- hexagonal close-packed ruthenium (11-20) with a thin melt-quenched SiO2 cap layer, 38 atoms/nm² layer, averaged over 2 samples, 80 Å² surface cell: r²SCAN (remark: a learned potential made the layer) average Ru–O bond length between deposited atoms and the substrate 2.10 Å, average Ru–Si bond length between deposited atoms and the substrate 2.60 Å